Simulation summary

According to r2SCAN ΔSCF on r2SCAN+rVV10 geometries, an Al atom (in AlCl; bonded to Cl, and to 3 O of the surface) of the adsorbed product of the step O-H* + O-AlMeCl* → (O)2AlCl* + CH4 (earlier: AlMe2Cl monomer binds at O-H and loses Me as CH4) on hydroxylated hexagonal La$_{2}$O$_{3}$(0001) (10.0 OH/nm²) (coverage 0.83 × 10¹⁴ cm⁻²) (remark: not checked against measurements; one of several forms of this termination; the surface is metastable, as it has a lower form; the product may have lower forms) has an Al 2p3/2 initial-state shift with respect to Al bound to 2 C and Cl in the gas-phase AlMe2Cl molecule of -2.50 eV.